Simulation summary

Crystal & Case & Functional & Remark & Result \\
\hline
MoCp2Cl2 adsorbed on Mo(110) precovered with 1.7 (Cp) per nm² & 1.75 nm² cell & RPBE//rev-vdW-DF2 & the same calculation in rev-vdW-DF2 missed its lab check on clean surfaces; an adsorbed state may be short-lived & adsorption energy (negative values indicate binding) -0.10 eV \\
Rh(hfac)(CO)2 adsorbed on Rh(111) precovered with 11.4 Al per nm² & 1.57 nm² cell, hfac: hexafluoroacetylacetonate & r2SCAN+rVV10//rev-vdW-DF2 & the same calculation in rev-vdW-DF2 missed its lab check on clean surfaces; the surface itself rearranges; it may split as it lands; the layer has a lower arrangement that the search missed; the search may have missed a lower arrangement of the layer; the slab's lower magnetic state isn't used & adsorption energy (negative values indicate binding) -6.06 eV \\
Ru(EtCp)2 adsorbed on aminated monoclinic HfO2(001), with 3.8 bridging NH2 and 3.8 bridging OH per nm² & molecularly adsorbed at 0.95 per nm² & ωB97M-V//r2SCAN+rVV10 & not checked against measurements; the surface is metastable, as it has a lower form & E_ads (negative for stable adsorption) -1.06 eV \\
NH3 adsorbed on Ru(0001) precovered with hexafluoroacetylacetonate at 1.3 per nm² & 1.59 nm² cell, hfac: hexafluoroacetylacetonate & rev-vdW-DF2 & this method missed its lab check on clean surfaces & adsorption energy (negative values indicate binding) -1.65 eV \\